Simulation summary

- Ca2AgZn4Ge3 (P-4m2), neutral Ag-on-Zn antisite (site 3 of 3), 30-atom cell, from the pure elements: MACE-MPA-0 (machine-learned potential) formation energy E_f 0.24 eV
- Zr2MoGe2 (P4/mbm), (100) surface, 13.6 Å film: hybrid DFT (HSE06) (remark: doubtful: it includes the strain energy of another functional's geometry) E_surf 2.49 J m⁻²
- Hf2RhZn, (110)-cut slab, ~9 Å thick, outermost Rh replaced by Ir: optB88-vdW work function φ 4.51 eV
- Y2ScWHf3N8 (C2/m): MACE-MPA-0 (machine-learned potential) compression modulus 203 GPa